Within MACE-MPA-0 (machine-learned potential), monoclinic W2Mo4NbCrC8 (space group Cm) is found to have a bulk modulus of 382 GPa.
Within PET-MAD-S 1.6 (machine-learned potential), trigonal Na2ThF6 (space group P-31m) is found to have a bulk modulus of 40 GPa.
Within DFT-r2SCAN, triclinic C16N8H48BrCl3 (space group P1) is found to have a bulk modulus of 12 GPa.
orthorhombic Sr4SiGeO8 (space group Cmmm) was studied in rigid-ion Morse (force field), where its bulk modulus equals 132 GPa.
tetragonal Hf2Sn (space group I4/mcm) was studied in PET-OMAD-S (machine-learned potential), where its bulk modulus equals 116 GPa.
orthorhombic WRh3 (space group Pmmn) was studied in SevenNet-l3i5 (machine-learned potential), where its bulk modulus equals 261 GPa.
orthorhombic Ti5Re2Mo (space group Pmm2) was studied in PET-OMAD-S (machine-learned potential), where its bulk modulus equals 153 GPa.
Within MACE-MPA-0 (machine-learned potential), trigonal BaLaPd2Sb2 (space group P-3m1) is found to have a bulk modulus of 59 GPa.
rhombohedral Al2B5N7 (space group R3m) was studied in DFT-PBEsol, where its bulk modulus equals 297 GPa.
hexagonal YPt2Ga (space group P6_3/mmc) was studied in DFT-PBEsol, where its bulk modulus equals 146 GPa.
orthorhombic Cs2MgCdSbAs (space group I2_12_12_1) was studied in PET-OMat-S (machine-learned potential), where its bulk modulus equals 16 GPa.
Y2Cu2O2SeS (space group Imma) was studied in MACE-MPA-0+D3(BJ) (machine-learned potential), where its bulk modulus equals 79 GPa.
Within PET-OMAD-S (machine-learned potential), monoclinic Na3LuAs2 (space group C2/m) is found to have a bulk modulus of 40 GPa.
Within PET-OMAD-S (machine-learned potential), monoclinic Sc2Au2Zn3 (space group C2/m) is found to have a bulk modulus of 104 GPa.
tetragonal Ta5Rh4Pd (space group P4/mmm) was studied in PET-OMat-S (machine-learned potential), where its bulk modulus equals 219 GPa.
rhombohedral Nb6Mn7 (space group R-3m) was studied in DFT-PBEsol, where its bulk modulus equals 244 GPa.